Simulation summary

- La₂PbI₂ (space group No. 164), substitutional Y impurity at the La site, 1 in every 14 substituted: optB88-vdW substitution energy 0.18 eV
- Ge8Se3STe4, sheet: rMS-RPBEl (remark: doubtful) electron affinity 3.37 eV
- CoCu₅Al(100) slab (space group No. 107), 5.2 Å thick layer: SevenNet-0 (machine-learned potential) (remark: doubtful: the cells may differ in a second way, such as a distortion that only some of them made, so their differences needn't come from the stated change) surface energy 1.44 J/m2
- LaTa₂Ir₂ (space group No. 139): HSE06 density of states within about 0.4 eV of the Fermi level 0.506 states/eV per atom
- Sr2Ag4Te3S (space group Amm2): r²SCAN (remark: doubtful) hole mass (harmonic mean over directions) 0.709 m_e
- YNiGe2 (space group Cmcm), (100) surface, 8.1 Å film: r²SCAN mean distance to the nearest neighbour 2.472 Å, distance between the film's outermost nuclei 6.608 Å, shortest distance between two atoms 2.290 Å
- Cd5S3Se2 (space group Cm), (010) surface, 6.3 Å film: r²SCAN ionization potential 6.00 eV
- KRbCdSiS₄ (space group No. 23): WC (remark: doubtful) hole mass (harmonic mean over directions) 1.774 m_e